Simulation summary

When BaCoSi (space group No. 129) is calculated with MACE-MPA-0 (machine-learned potential), the lowest optical phonon at the zone centre (negative if imaginary) is 59.49 cm⁻¹. We ran PET-OMAD-S (machine-learned potential) on TaCuGe (space group No. 62) and found that its lowest optical phonon at the zone centre (negative if imaginary) is 59.61 cm⁻¹.